Calculations on a single Ru adatom on Ru(0001) with Co in a quarter of its top layer with r²SCAN+rVV10 (remark: not checked against measurements; the added element's arrangement is assumed) yield a hopping barrier along the easiest diffusion direction of 0.561 eV. With RPBE, we obtain for a single Rh adatom on Ir(111) (remark: the same calculation in r2SCAN+rVV10 missed its lab check on barriers) a hopping barrier along the easiest diffusion direction of 0.220 eV. With rev-vdW-DF2, we obtain for a single O atom adsorbed on the pristine β-Si3N4(0001) surface (remark: the same calculation in r2SCAN+rVV10 missed its lab check on barriers; the surface is metastable, as it has a lower form) a hopping barrier along the easiest diffusion direction of 1.373 eV. With r²SCAN+rVV10, we obtain for one adsorbed Ir atom on the bare (10-10) surface of GaN (remark: this method missed its lab check on barriers; assumes that the spin changes freely along the path) a hopping barrier along the easiest diffusion direction of 0.876 eV and an activation energy for adatom hopping in the second easiest direction of 1.504 eV. Calculations on an adsorbed Ru monomer on C-modified Rh(111) (¼ ML C) with r²SCAN+rVV10 (remark: not checked against measurements; the adatom is metastable, as it's lower once it enters or rearranges the surface; the slab's magnetism may be an artefact; the added element's arrangement is assumed) yield a hopping barrier along the easiest diffusion direction of 1.688 eV. Calculations on a single W adatom on 1 ML pseudomorphic Ti/Ta(110) with DFT-PBEsol (remark: not checked against measurements; the program warned about an electronic state; the added element's arrangement is assumed) yield a hopping barrier along the easiest diffusion direction of 0.573 eV and an adatom–surface atom exchange barrier, Eex of 0.553 eV. With RPBE, we obtain for an isolated Ru adatom on W(110) with 25% Ga in the top layer (remark: not checked against measurements; the added element's arrangement is assumed) a hopping barrier along the easiest diffusion direction of 1.173 eV and an adatom–surface atom exchange barrier, Eex of 0.901 eV. Calculations on an isolated Ru adatom on Co(0001) with 25% Ga in the top layer with r²SCAN+rVV10 (remark: not checked against measurements; the added element's arrangement is assumed) yield a hopping barrier along the easiest diffusion direction of 0.654 eV and an adatom–surface atom exchange barrier, Eex of 1.235 eV. Calculations on a single Au adatom on Au(111) under 1.5% of biaxial tension with r²SCAN+rVV10 (remark: not checked against measurements) yield a hopping barrier along the easiest diffusion direction of 0.152 eV. With RPBE, we obtain for an isolated Cu adatom on Ni(111) under 1.5% biaxial compressive strain (remark: not checked against measurements) a hopping barrier along the easiest diffusion direction of 0.059 eV. Calculations on one adsorbed Ru atom on an Mo(211) substrate with DFT-PBEsol (remark: the same calculation in r2SCAN+rVV10 missed its lab check on barriers) yield a hopping barrier along the easiest diffusion direction of 0.620 eV, an activation energy for adatom hopping in the second easiest direction of 1.911 eV and an adatom–surface atom exchange barrier, Eex of 1.345 eV. Calculations on a single Cu atom adsorbed on monolayer MoS2 with HSE06//r²SCAN+rVV10 (remark: the same calculation in r2SCAN+rVV10 missed its lab check on barriers) yield a hopping barrier along the easiest diffusion direction of 0.236 eV. With r²SCAN+rVV10, we obtain for N/θ-TaN(0001) (single adatom, clean Ta-terminated surface) (remark: this method missed its lab check on barriers; the slab's magnetism may be an artefact) a hopping barrier along the easiest diffusion direction of 0.468 eV. Calculations on one adsorbed Ir atom on an Ti(0001) substrate with RPBE (remark: the same calculation in r2SCAN+rVV10 missed its lab check on barriers) yield a hopping barrier along the easiest diffusion direction of 0.293 eV. Calculations on a single Cu adatom on monolayer h-BN with r²SCAN+rVV10 (remark: this method missed its lab check on barriers) yield a hopping barrier along the easiest diffusion direction of 0.147 eV. With r²SCAN+rVV10, we obtain for a single Si adatom on graphene (remark: this method missed its lab check on barriers) a hopping barrier along the easiest diffusion direction of 0.029 eV. With rev-vdW-DF2, we obtain for a single Ag adatom on bare α-Al2O3(0001) (remark: the same calculation in r2SCAN+rVV10 missed its lab check on barriers) a hopping barrier along the easiest diffusion direction of 0.100 eV. With HSE06//r²SCAN+rVV10, we obtain for one adsorbed N atom on the bare (10-10) surface of AlN (remark: the same calculation in r2SCAN+rVV10 missed its lab check on barriers; assumes that the spin changes freely along the path) a hopping barrier along the easiest diffusion direction of 1.832 eV. With r²SCAN+rVV10, we obtain for one adsorbed Cu atom on the bare (100) surface of MgO (remark: this method missed its lab check on barriers) a hopping barrier along the easiest diffusion direction of 0.578 eV. Calculations on a single Cu adatom on Cu(100) at +3% biaxial strain with RPBE (remark: not checked against measurements) yield a hopping barrier along the easiest diffusion direction of 0.560 eV and an adatom–surface atom exchange barrier, Eex of 0.528 eV. Calculations on one adsorbed Ti atom on an Ag(111) substrate with r²SCAN+rVV10 (remark: this method missed its lab check on barriers) yield a hopping barrier along the easiest diffusion direction of 0.026 eV. Calculations on a single Ir adatom on bare Ge(100), with buckled dimers (p(2×2)) with DFT-PBEsol (remark: the same calculation in r2SCAN+rVV10 missed its lab check on barriers; the adatom is metastable, as it's lower once it enters or rearranges the surface; it may sink or react before it hops) yield a hopping barrier along the easiest diffusion direction of 0.824 eV and an activation energy for adatom hopping in the second easiest direction of 0.918 eV. Calculations on a single Mn adatom on monolayer 1T-HfS2 with rev-vdW-DF2 (remark: the same calculation in r2SCAN+rVV10 missed its lab check on barriers) yield a hopping barrier along the easiest diffusion direction of 0.692 eV. Calculations on a single N adatom on bare TiN(100) with RPBE (remark: the same calculation in r2SCAN+rVV10 missed its lab check on barriers) yield a hopping barrier along the easiest diffusion direction of 0.661 eV.